Simulation summary

Calculations on HfZrAg in P4/nmm, no. 129 with r2SCAN meta-GGA yield an average DOS within approximately ±0.2 eV of the Fermi level of 0.891 states/eV per atom.

With HSE06 hybrid DFT, we obtain for Ag3CuAu2Sn2 in Amm2, no. 38 (in the Ag3CuNi2Sn2 lattice) an average DOS within approximately ±0.2 eV of the Fermi level of 0.204 states/eV per atom.

With HSE06 hybrid DFT, we obtain for Ba3CaN2O in P4/mmm an average DOS within approximately ±0.2 eV of the Fermi level of 0.211 states/eV per atom.

With AM05, we obtain for Cr2InB2 in Cmmm (+4.5% uniaxial strain along [010], other dimensions held) an average DOS within approximately ±0.2 eV of the Fermi level of 0.743 states/eV per atom.

With HSE06 hybrid DFT, we obtain for Mo2SiC in Imm2 an average DOS within approximately ±0.2 eV of the Fermi level of 0.426 states/eV per atom and a Fermi velocity averaged over the Fermi surface of 4.858 10⁵ m/s.

Calculations on Zr2Ir in I4/mcm, no. 140 with r2SCAN meta-GGA yield an average DOS within approximately ±0.2 eV of the Fermi level of 0.981 states/eV per atom.

Calculations on NbPd2 in Immm, no. 71 with optB88-vdW yield an average DOS within approximately ±0.2 eV of the Fermi level of 0.644 states/eV per atom and a Fermi velocity averaged over the Fermi surface of 5.268 10⁵ m/s.

Calculations on ScZrCuZn in P4mm with r2SCAN meta-GGA yield an average DOS within approximately ±0.2 eV of the Fermi level of 0.660 states/eV per atom, a Fermi velocity averaged over the Fermi surface of 3.259 10⁵ m/s, a near-EF spin polarization of -2.71 %, a maximum local spin moment of 0.610 μB, a polarization-averaged intraband plasma energy of 3.687 eV and an ωp (basal plane) of 4.017 eV.